Simulation summary

LiRhPtGa (space group F4̄3m, No. 216) | r2SCAN meta-GGA | Rh 4d PDOS per atom integrated over occupied states: 8.5 | occupied Rh 4d band center relative to the Fermi level: -2.07 eV | Pt 5d PDOS per atom integrated over occupied states: 9.1 | occupied Pt 5d band center relative to the Fermi level: -3.34 eV | Ga 4s PDOS per atom integrated over occupied states: 1.1 | occupied Ga 4s band center relative to the Fermi level: -7.27 eV
finnemanite (Pb₅As₃O₉Cl) | r2SCAN meta-GGA | Pb 6s PDOS per atom integrated over occupied states: 1.9 | centroid of the occupied Pb 6s PDOS (E_VBM = 0): -5.73 eV | Pb 6p PDOS per atom integrated over occupied states: 1.0 | centroid of the occupied Pb 6p PDOS (E_VBM = 0): -2.94 eV | As 4s PDOS per atom integrated over occupied states: 1.2 | centroid of the occupied As 4s PDOS (E_VBM = 0): -7.28 eV
TiPdP (space group Pnma, No. 62) | r2SCAN meta-GGA | Ti 3d PDOS per atom integrated over occupied states: 3.0 | occupied Ti 3d band center relative to the Fermi level: -2.39 eV | Pd 4d PDOS per atom integrated over occupied states: 9.1 | occupied Pd 4d band center relative to the Fermi level: -4.53 eV | P 3p PDOS per atom integrated over occupied states: 3.9 | occupied P 3p band center relative to the Fermi level: -5.10 eV
Ti₃Ni₂In₃ (space group P6̄2m, No. 189) | r2SCAN meta-GGA | Ti 3d PDOS per atom integrated over occupied states: 2.9 | occupied Ti 3d band center relative to the Fermi level: -1.68 eV | Ni 3d PDOS per atom integrated over occupied states: 8.8 | occupied Ni 3d band center relative to the Fermi level: -2.23 eV | In 5s PDOS per atom integrated over occupied states: 1.1 | occupied In 5s band center relative to the Fermi level: -6.26 eV
La4Ce3AcN8 (space group R-3m) | r2SCAN meta-GGA | Ce 4f PDOS per atom integrated over occupied states: 1.0 | occupied Ce 4f band center relative to the Fermi level: -0.91 eV | Ac 6d PDOS per atom integrated over occupied states: 1.4 | occupied Ac 6d band center relative to the Fermi level: -2.44 eV | Ac 5f PDOS per atom integrated over occupied states: 0.4 | occupied Ac 5f band center relative to the Fermi level: -2.40 eV
CaLaPtGa (space group Amm2, No. 38) | r2SCAN meta-GGA | Ga 4s PDOS per atom integrated over occupied states: 1.4 | occupied Ga 4s band center relative to the Fermi level: -6.20 eV | Ga 4p PDOS per atom integrated over occupied states: 2.5 | occupied Ga 4p band center relative to the Fermi level: -1.89 eV
Ba₃Pd₇Al₂ (space group R3̄m, No. 166) | r2SCAN meta-GGA | Ba 5p PDOS per atom integrated over occupied states: 5.9 | occupied Ba 5p band center relative to the Fermi level: -13.89 eV | Pd 4d PDOS per atom integrated over occupied states: 9.5 | occupied Pd 4d band center relative to the Fermi level: -3.05 eV | Al 3p PDOS per atom integrated over occupied states: 2.2 | occupied Al 3p band center relative to the Fermi level: -3.38 eV
Ba₃LaSb₂O₉ (space group P3̄m1, No. 164) | r2SCAN meta-GGA | Ba 5p PDOS per atom integrated over occupied states: 5.9 | occupied Ba 5p band center relative to the Fermi level: -14.10 eV | La 5d PDOS per atom integrated over occupied states: 1.3 | occupied La 5d band center relative to the Fermi level: -5.35 eV | La 4f PDOS per atom integrated over occupied states: 0.3 | occupied La 4f band center relative to the Fermi level: -4.43 eV
SrY4Pd5 (space group P4/mmm) | r2SCAN meta-GGA | Y 4d PDOS per atom integrated over occupied states: 2.0 | occupied Y 4d band center relative to the Fermi level: -2.47 eV | Pd 4d PDOS per atom integrated over occupied states: 9.3 | occupied Pd 4d band center relative to the Fermi level: -3.31 eV
Ba₃NpTi₂O₉ (space group P3̄m1, No. 164) | r2SCAN+U | Ti 3d PDOS per atom integrated over occupied states: 1.9 | centroid of the occupied Ti 3d PDOS (E_VBM = 0): -4.05 eV | O 2p PDOS per atom integrated over occupied states: 5.0 | centroid of the occupied O 2p PDOS (E_VBM = 0): -3.13 eV
Fe4Sb3 (space group C2/m) | r2SCAN meta-GGA | Fe 3d PDOS per atom integrated over occupied states: 6.8 | occupied Fe 3d band center relative to the Fermi level: -2.78 eV | Sb 5s PDOS per atom integrated over occupied states: 1.7 | occupied Sb 5s band center relative to the Fermi level: -9.86 eV | Sb 5p PDOS per atom integrated over occupied states: 3.7 | occupied Sb 5p band center relative to the Fermi level: -3.73 eV
Mg8Ni2In3 (space group Cmmm) | r2SCAN meta-GGA | Ni 3d PDOS per atom integrated over occupied states: 9.2 | occupied Ni 3d band center relative to the Fermi level: -1.46 eV | In 5s PDOS per atom integrated over occupied states: 1.6 | occupied In 5s band center relative to the Fermi level: -5.43 eV | In 5p PDOS per atom integrated over occupied states: 3.1 | occupied In 5p band center relative to the Fermi level: -2.56 eV
Mg2RhZn6 (space group P42/mnm) | r2SCAN meta-GGA | Rh 4d PDOS per atom integrated over occupied states: 8.9 | occupied Rh 4d band center relative to the Fermi level: -2.39 eV | Zn 3d PDOS per atom integrated over occupied states: 10 | occupied Zn 3d band center relative to the Fermi level: -7.79 eV
PtV₄S₈ (space group P6₃/mmc, No. 194) | r2SCAN meta-GGA | Pt 5d PDOS per atom integrated over occupied states: 8.5 | occupied Pt 5d band center relative to the Fermi level: -4.29 eV | V 3d PDOS per atom integrated over occupied states: 3.9 | occupied V 3d band center relative to the Fermi level: -2.56 eV | S 3p PDOS per atom integrated over occupied states: 4.4 | occupied S 3p band center relative to the Fermi level: -4.13 eV
Ca₂Zn₆Ge₃ (space group P6̄2m, No. 189) | r2SCAN meta-GGA | Zn 3d PDOS per atom integrated over occupied states: 10 | occupied Zn 3d band center relative to the Fermi level: -7.70 eV | Ge 4s PDOS per atom integrated over occupied states: 1.7 | occupied Ge 4s band center relative to the Fermi level: -8.97 eV | Ge 4p PDOS per atom integrated over occupied states: 4.2 | occupied Ge 4p band center relative to the Fermi level: -2.96 eV
MgTa₂Rh₃Sb₃ (space group Cc, No. 9) | r2SCAN meta-GGA | Sb 5p PDOS per atom integrated over occupied states: 3.7 | centroid of the occupied Sb 5p PDOS (E_VBM = 0): -3.56 eV
YPdCu2Ga4 (space group R-3m) | r2SCAN meta-GGA | Ga 4s PDOS per atom integrated over occupied states: 1.1 | occupied Ga 4s band center relative to the Fermi level: -6.85 eV | Ga 4p PDOS per atom integrated over occupied states: 2.3 | occupied Ga 4p band center relative to the Fermi level: -3.53 eV
C8H7O2RbTe (space group P21/c) | r2SCAN+rVV10 | Rb 4p PDOS per atom integrated over occupied states: 6.0 | centroid of the occupied Rb 4p PDOS (E_VBM = 0): -10.82 eV | H 1s PDOS per atom integrated over occupied states: 0.7 | centroid of the occupied H 1s PDOS (E_VBM = 0): -6.43 eV | C 2p PDOS per atom integrated over occupied states: 2.7 | centroid of the occupied C 2p PDOS (E_VBM = 0): -5.83 eV
Hf₂TiNbC₄ (space group P2/m, No. 10) | r2SCAN meta-GGA | Hf 5d PDOS per atom integrated over occupied states: 2.8 | Ti 3d PDOS per atom integrated over occupied states: 2.6 | occupied Ti 3d band center relative to the Fermi level: -3.34 eV | Nb 4d PDOS per atom integrated over occupied states: 3.8 | C 2p PDOS per atom integrated over occupied states: 3.3 | occupied C 2p band center relative to the Fermi level: -3.57 eV
FeNiIr4Ga2 (space group P4/mmm) | r2SCAN meta-GGA | Ga 4s PDOS per atom integrated over occupied states: 1.2 | occupied Ga 4s band center relative to the Fermi level: -8.30 eV | Ga 4p PDOS per atom integrated over occupied states: 2.4 | occupied Ga 4p band center relative to the Fermi level: -5.02 eV
PuP₂O₆F₂ (space group C2/m, No. 12) | r2SCAN+rVV10 | Pu 6d PDOS per atom integrated over occupied states: 1.4 | centroid of the occupied Pu 6d PDOS (E_VBM = 0): -4.53 eV | Pu 5f PDOS per atom integrated over occupied states: 4.7 | centroid of the occupied Pu 5f PDOS (E_VBM = 0): -1.19 eV | P 3p PDOS per atom integrated over occupied states: 1.0 | centroid of the occupied P 3p PDOS (E_VBM = 0): -5.90 eV
YRhPdGe₂ (space group P4/nmm, No. 129) | r2SCAN meta-GGA | Y 4d PDOS per atom integrated over occupied states: 1.9 | occupied Y 4d band center relative to the Fermi level: -2.68 eV | Rh 4d PDOS per atom integrated over occupied states: 8.4 | occupied Rh 4d band center relative to the Fermi level: -3.02 eV | Pd 4d PDOS per atom integrated over occupied states: 9.2 | occupied Pd 4d band center relative to the Fermi level: -4.01 eV
Cs2Ce2HfSe6 (space group C2/m) | r2SCAN+rVV10 | Se 4p PDOS per atom integrated over occupied states: 4.7 | centroid of the occupied Se 4p PDOS (E_VBM = 0): -2.85 eV
PtCrSnO₆ (space group P4₂nm, No. 102) | r2SCAN meta-GGA | Pt 5d PDOS per atom integrated over occupied states: 7.5 | centroid of the occupied Pt 5d PDOS (E_VBM = 0): -4.22 eV | Cr 3d PDOS per atom integrated over occupied states: 4.0 | centroid of the occupied Cr 3d PDOS (E_VBM = 0): -3.12 eV | Sn 5s PDOS per atom integrated over occupied states: 0.6 | centroid of the occupied Sn 5s PDOS (E_VBM = 0): -7.45 eV